Q: What does HSE06+D3 give for C10H10F6ClN2P (space group C2/m)?
A: The Cl-site bond length averaged over the 2 nearest neighbours is 1.950 Å.

Q: What does r2SCAN+rVV10 give for Sn<sub>2</sub>CdO<sub>2</sub>Cl<sub>2</sub> (space group C2/m, No. 12)?
A: The Cl-site bond length averaged over the 2 nearest neighbours is 2.632 Å.

Task: estimate the HSE06+D3 result for C2H8ClN (space group C2/m).
Answer: Cl-site bond length averaged over the 2 nearest neighbours 2.081 Å

Task: estimate the HSE06+D3 result for NbSCl<sub>2</sub> (space group C2, No. 5).
Answer: Cl-site bond length averaged over the 2 nearest neighbours 2.466 Å